Formula	Space group	Functional	193 nm k value of the film	Film refractive index at 193 nm
TbAl2	Fd-3m	r2SCAN, with independent particles	2.37	0.77